Computed values

Task: estimate the r²SCAN+rVV10 with HSE06 band edges result for C2/m TaAs2(100) on F-43m CuI(110) (remark: this method failed a lab check: a barrier's change between two metals on one substrate).
Answer: n-type SBH 1.65 eV and p-type SBH 0.901 eV

Q: What does r²SCAN+rVV10 with HSE06 band edges give for the LuPd(110) [Pm-3m]/AlN(10-10) [P6₃mc] interface (remark: this method failed a lab check: a barrier's change between two metals on one substrate)?
A: The n-type SBH is 2.58 eV and the p-type SBH is 3.06 eV.

Q: What does r²SCAN+rVV10 with HSE06 band edges give for the Ti(10-11) [P6₃/mmc]/ZnGa₂Se₄(100) [I-4] interface (remark: this method failed a lab check: a barrier's change between two metals on one substrate)?
A: The n-type SBH is 0.802 eV and the p-type SBH is 1.63 eV.

Task: estimate the r²SCAN+rVV10 with HSE06 band edges result for the Nb₂C(201) [Pnma]/BaSnF₆(11-20) [R-3] interface (remark: this method failed a lab check: a barrier's change between two metals on one substrate).
Answer: n-type SBH 0.403 eV and p-type SBH 7.35 eV